Crystal	Symmetry	System	Theory	Remark	Result
CdZn₂Sc₃	P4/mmm	-	vdW-DF2	-	near-Fermi-level density of states (DOS, window half-width ≈ 0.2 eV) 1.068 states/eV per atom
ZnTi₃	P6₃/mmc	-	r2SCAN	-	near-Fermi-level density of states (DOS, window half-width ≈ 0.2 eV) 1.349 states/eV per atom
CaNi3Al2	P6/mmm	at 8 GPa	HSE06	without LO-TO splitting	maximum zone-center phonon frequency (no LO-TO splitting) 423 cm⁻¹
NbLi₃S₄	P4̄3m	-	PBEsol	without LO-TO splitting	maximum zone-center phonon frequency (no LO-TO splitting) 482 cm⁻¹